When the Y(Hf)-V(O) complex in o-HfO2 [No. 29] (charge +2, spin 1/2, on the O site with 3 Hf at a mean 2.10 Å, about C1 symmetry, nucleus: Hf with 7 O at 2.08 to 2.23 Å, 2.11 Å from the atom with the most spin) is calculated with r2SCAN on HSE06 geometries (remark: the electron may be partly the host's own; the isotropic part lacks core polarization), the ¹⁷⁷Hf isotropic hyperfine parameter a_iso is -16.2 MHz and the dipolar ¹⁷⁷Hf hyperfine coupling constant T (A∥ = a_iso + 2T) is -0.40 MHz.